First-principles data

When Cr3GaB4 (Pmmm) is calculated with revTPSS, the density of states within about 0.2 eV of the Fermi energy is 0.530 states/eV per atom.

When the Co-Ta compound CoTa₂ (Fm3̄m) (keeping the CoCu₂ lattice) is calculated with DFT-PBEsol, the density of states within about 0.2 eV of the Fermi energy is 1.197 states/eV per atom, the mean Fermi velocity ⟨vF⟩ is 3.890 10⁵ m/s and the maximum local spin moment is 0.000 Bohr magnetons.

When AgCu2Al3 (P4/mmm) (on the lattice of CoCu2Al3) is calculated with DFT-PBEsol, the density of states within about 0.2 eV of the Fermi energy is 0.278 states/eV per atom.

When MnCrPSb (P3m1) (keeping the CrMnPAs lattice) is calculated with DFT (r2SCAN), the density of states within about 0.2 eV of the Fermi energy is 0.480 states/eV per atom, the mean Fermi velocity ⟨vF⟩ is 3.903 10⁵ m/s, the spin polarization near EF is 16.37 % and the maximum local spin moment is 2.458 Bohr magnetons.